{"formula": "the reaction Al(N(CH3)2)(CH3)2* → Al(N(CH3)2)(CH3)* + CH3* on Mo(110)", "xc": "harmonic transition-state theory on r²SCAN+rVV10//rev-vdW-DF2", "remark": "the same calculation in rev-vdW-DF2 missed its lab check on barriers; no saddle, as the path falls straight to the products", "common logarithm of the rate constant of the back reaction in s⁻¹ per site, at 300 °C and unit coverages": 7.7, "log10 of the reactive sticking coefficient at 300 °C": 0.0}
{"formula": "IrF* dissociation to Ir* and F* on Ir(211) at a preadsorbed B coverage of 16.4 nm⁻²", "case": "1.09 nm² of surface per periodic cell", "xc": "harmonic transition-state theory on RPBE//rev-vdW-DF2", "remark": "the surface itself rearranges; an adsorbed state may be short-lived; the saddle has no imaginary mode on a rigid slab", "common logarithm of the rate constant of the back reaction in s⁻¹ per site, at 300 °C and unit coverages": -1.7}
{"formula": "CH₃O(a) → CH₃(a) + O(a) on the Si-terminated (111) face of TiSi₂, Strukturbericht C54", "xc": "harmonic transition-state theory on r²SCAN+rVV10//rev-vdW-DF2", "remark": "the same calculation in rev-vdW-DF2 missed its lab check on barriers; a lower minimum than the products' lies just after the saddle", "common logarithm of the rate constant of the back reaction in s⁻¹ per site, at 300 °C and unit coverages": -8.0}
{"formula": "CHNH₂* → CHNH* + H* on the Si-terminated tetragonal MoSi₂(112) surface", "xc": "harmonic transition-state theory on rev-vdW-DF2", "remark": "this method missed its lab check on barriers", "common logarithm of the rate constant of the back reaction in s⁻¹ per site, at 300 °C and unit coverages": 2.3}
{"formula": "the reaction Mo(NH2)F3* → MoF3* + NH2* on Mo/N-terminated β-Mo2N(001)", "xc": "harmonic transition-state theory on r²SCAN+rVV10//rev-vdW-DF2", "remark": "the same calculation in rev-vdW-DF2 missed its lab check on barriers", "common logarithm of the rate constant of the back reaction in s⁻¹ per site, at 300 °C and unit coverages": 8.1}
{"formula": "the reaction WBr3* → WBr2* + Br* on W(110)", "xc": "harmonic transition-state theory on rev-vdW-DF2", "remark": "this method missed its lab check on barriers; no saddle, as the path falls straight to the products; a reactant or product has no intact minimum; further bonds break past the saddle", "common logarithm of the rate constant of the back reaction in s⁻¹ per site, at 300 °C and unit coverages": 1.8}
{"formula": "TiI₄* + AlH₃* -> AlH₃I* + TiI₃* on γ-TiAl(110) with Al termination", "xc": "harmonic transition-state theory on rev-vdW-DF2", "remark": "this method missed its lab check on barriers; a bond is so stretched that an adsorbate may be little more than its pieces; only an estimate, as no saddle converged; further bonds break past the saddle", "common logarithm of the rate constant of the back reaction in s⁻¹ per site, at 300 °C and unit coverages": -5.0}
{"formula": "surface reaction CH₃C(O)CHC(CH₂)O(ads) → CH₃CCHC(CH₂)O(ads) + O(ads) on Co/Si-terminated CoSi(100) with 15.4 Si adatoms per nm²", "case": "1.17 nm² of surface per periodic cell", "xc": "harmonic transition-state theory on RPBE//rev-vdW-DF2", "remark": "the surface itself rearranges; the layer rearranges into a higher form than its reference, and a lower one may exist", "common logarithm of the rate constant of the back reaction in s⁻¹ per site, at 300 °C and unit coverages": -3.4}
{"formula": "scission of surface-bound RuH₂(PF₃)₃ into surface-bound RuH₂(PF₃)₂ and PF₃ on Ru(0001)", "xc": "harmonic transition-state theory on r²SCAN+rVV10//rev-vdW-DF2", "remark": "the same calculation in rev-vdW-DF2 missed its lab check on barriers; a ligand is bound by another atom than usual; an earlier saddle may be higher", "common logarithm of the rate constant of the back reaction in s⁻¹ per site, at 300 °C and unit coverages": 7.3}
{"formula": "SiH₃SiH₂* → SiH₃* + SiH₂* on Si-terminated RhSi(011) (MnP-type, b < a < c)", "xc": "harmonic transition-state theory on optB88-vdW//rev-vdW-DF2", "remark": "the same calculation in rev-vdW-DF2 missed its lab check on barriers; the saddle has no imaginary mode on a rigid slab; the saddle is mainly another motion than the bond's breaking", "common logarithm of the rate constant of the back reaction in s⁻¹ per site, at 300 °C and unit coverages": 4.1}
{"formula": "elementary step H* + Ta(CH₃CH(CH₂)CH₃)(CH₃)₃Cl* → CH₃CH(CH₃)CH₃* + Ta(CH₃)₃Cl* on Al₃Ta(110) (Al termination)", "xc": "harmonic transition-state theory on optB88-vdW//rev-vdW-DF2", "remark": "the same calculation in rev-vdW-DF2 missed its lab check on barriers", "common logarithm of the rate constant of the back reaction in s⁻¹ per site, at 300 °C and unit coverages": -9.5}
{"formula": "Al(CH₃)₃(a) + RhCl(CO)₂(a) → Al(CH₃)₃Cl(a) + Rh(CO)₂(a) on a Rh(111) surface", "xc": "harmonic transition-state theory on RPBE//rev-vdW-DF2", "remark": "a pose with a barely broken bond is lower; only an estimate, as no saddle converged", "common logarithm of the rate constant of the back reaction in s⁻¹ per site, at 300 °C and unit coverages": 9.2}